Calculated properties

crystal & space group & theory & volume [Å³ per atom] \\
\hline
AgCuZnSnTe4 & Aem2 & PET-OMAD-S (machine-learned potential) & 29.7 \\
Pb$_{2}$Cu$_{2}$Ce & I4/mmm & r2SCAN & 23.0 \\